Compound & Space group & Theory & Result \\
\hline
Fe8OsAl6Si9 & P-1 & r²SCAN & V/N 12.3 Å3/atom \\
LaPrFeN₂ (001) surface & No. 62 & r²SCAN & electron work function 1.88 eV \\
SbSe₂ (311) surface & No. 12 & r2SCAN+rVV10 & surface formation energy 0.35 J/m^2 \\
Mn₂TiGe & No. 225 & r²SCAN & formation enthalpy -0.28 eV per atom \\
Sc₄CON₂ & No. 123 & r²SCAN & magnetic moment 0.00 Bohr magnetons per atom \\
Li5Nb5WO18 & P1 & r2SCANh & static k value 20.3 \\
CdGaAsS & No. 29 & r2SCAN+rVV10 & shear modulus of elasticity 29 GPa; elastic modulus 76 GPa \\
Lu2CN & P4/mmm & r²SCAN & Fermi velocity (RMS average) 6.18 10⁵ m/s; plasma energy along the a direction 5.17 eV; unscreened plasma frequency along b 5.17 eV; plasma energy along the c direction 5.96 eV \\